Simulation summary

compound; case; functional; remark; result
gaseous Ta(NtBu); name: (tert-butylimido)tantalum; binary-encounter-Bethe (BEB) theory on Hartree-Fock orbitals with an ωB97M-V threshold; "not checked against measurements; its ionization threshold is unsure"; "kiz (Maxwellian, Te = 2 eV) 1.8e-15 m³/s; kiz (Maxwellian, Te = 3 eV) 9e-15 m³/s; kiz (Maxwellian, Te = 5 eV) 4e-14 m³/s"
gaseous NiCl; name: nickel monochloride; binary-encounter-Bethe (BEB) theory on G0W0 levels//ωB97X-D3(BJ); "not checked against measurements; an electronic state is unsure"; "kiz (Maxwellian, Te = 2 eV) 2.9e-16 m³/s; kiz (Maxwellian, Te = 3 eV) 2e-15 m³/s; kiz (Maxwellian, Te = 5 eV) 1.1e-14 m³/s; kiz (Maxwellian, Te = 10 eV) 5.3e-14 m³/s"
gaseous CuCp; name: (cyclopentadienyl)copper; binary-encounter-Bethe (BEB) theory on G0W0 levels//ωB97X-D3(BJ); not checked against measurements; "kiz (Maxwellian, Te = 2 eV) 8e-16 m³/s; kiz (Maxwellian, Te = 3 eV) 4.7e-15 m³/s; kiz (Maxwellian, Te = 5 eV) 2.4e-14 m³/s; kiz (Maxwellian, Te = 10 eV) 1.1e-13 m³/s"
gaseous GeH2(CO); name: carbonyldihydridogermanium; binary-encounter-Bethe (BEB) theory on G0W0 levels//ωB97X-D3(BJ); not checked against measurements; "kiz (Maxwellian, Te = 2 eV) 3.9e-16 m³/s; kiz (Maxwellian, Te = 3 eV) 2.6e-15 m³/s; kiz (Maxwellian, Te = 5 eV) 1.4e-14 m³/s; kiz (Maxwellian, Te = 10 eV) 6.2e-14 m³/s"